DFT results

Formula, Case, Functional, Remark, "E_seg at the most favorable segregation site, relative to a substitutional site in bulk Ir (negative if bound) [eV]"
Ru impurity at the Σ5 (210)[001] symmetric tilt grain boundary in face-centered cubic Ir, area per solute atom of 0.83 nm², RPBE, the same calculation in r2SCAN missed its lab check, -0.01